DFT results

Al3Pb (Pm-3m); EAM (force field) (remark: doubtful: the cell and its end members may not have kept one structure); ΔH_mix from the Fm3̄m end members Pb and Al: 225.1 meV/atom